DFT results

r2SCAN+rVV10//rev-vdW-DF2 run on atomic O adsorbed on Ru(0001) precovered with 1.9 chd per nm², 1.59 nm² cell, chd: 1,3-cyclohexadiene (remark: the same calculation in rev-vdW-DF2 missed its lab check on clean surfaces; the clean surface's cell may differ in width) finished: change in adsorbate binding energy from the clean surface (positive = weakened, negative = strengthened) = -0.03 eV
RPBE//rev-vdW-DF2 run on RuF3 adsorbed on Al-terminated RuAl(100) precovered with 4.7 I per nm², 1.07 nm² cell (remark: the same calculation in rev-vdW-DF2 missed its lab check on clean surfaces; an adsorbed state may be short-lived) finished: change in adsorbate binding energy from the clean surface (positive = weakened, negative = strengthened) = 0.65 eV
RPBE//rev-vdW-DF2 run on Si3H8 adsorbate on a tetragonal MoSi2(112) slab with Si termination and a pre-existing O adlayer of 12.1 atoms nm⁻², in-plane cell area 1.24 nm² (remark: the same calculation in rev-vdW-DF2 missed its lab check on clean surfaces; the surface itself rearranges; the layer has a lower arrangement that the search missed; may include a further rebuilding of the surface; it binds differently on the clean surface) finished: change in adsorbate binding energy from the clean surface (positive = weakened, negative = strengthened) = -0.02 eV
RPBE//rev-vdW-DF2 run on PF3 on Mo(110) with 4.6 preadsorbed N atoms per nm², in-plane cell area 1.75 nm² (remark: the same calculation in rev-vdW-DF2 missed its lab check on clean surfaces; the search may have missed a lower arrangement of the layer; the clean surface's cell may differ in width) finished: change in adsorbate binding energy from the clean surface (positive = weakened, negative = strengthened) = -0.12 eV